Calculated properties

GeSnO3 (space group Pm-3m) was studied in GGA-PBEsol (remark: doubtful: two programs disagree under PBEsol), where its refractive index at 589 nm equals 3.102.
Within r2SCAN+rVV10, SnPbSeTe (space group P4/nmm) (-1.5% biaxial strain in the (001) plane) (remark: doubtful) is found to have a refractive index at 589 nm of 4.419 and an imaginary refractive index (589 nm) of 3.270.
Within r2SCAN+D3(BJ), PdO2F5 (space group P1) (at 1 GPa) (remark: doubtful) is found to have a refractive index at 589 nm of 1.740 and an imaginary refractive index (589 nm) of 0.725.
Within r2SCAN meta-GGA, intermetallic MnFe4Pd4Ni (space group P4mm) (remark: doubtful) is found to have a refractive index at 589 nm of 2.767.